{"compound": "CHCN* → CH* + CN* on Ni(111)", "method": "harmonic transition-state theory on optB88-vdW//rev-vdW-DF2", "remark": "the same calculation in rev-vdW-DF2 missed its lab check on barriers", "log10(k_1/s⁻¹), forward step, T = 200 °C": 5.3, "log10(k_1/s⁻¹), forward step, T = 300 °C": 6.6, "log10(k_1/s⁻¹), forward step, T = 400 °C": 7.6, "log10 of the reverse rate constant in s⁻¹ at 300 °C, per site at unit coverages": 4.1}
{"compound": "decomposition IrH(PF₃)* → Ir(PF₃)* + H* over Si-terminated IrSi(011), indexed with b < a < c", "method": "harmonic transition-state theory on r2SCAN+rVV10//rev-vdW-DF2", "remark": "the same calculation in rev-vdW-DF2 missed its lab check on barriers", "log10(k_1/s⁻¹), forward step, T = 200 °C": 3.9, "log10(k_1/s⁻¹), forward step, T = 300 °C": 5.5, "log10(k_1/s⁻¹), forward step, T = 400 °C": 6.6, "log10 of the reverse rate constant in s⁻¹ at 300 °C, per site at unit coverages": 8.5}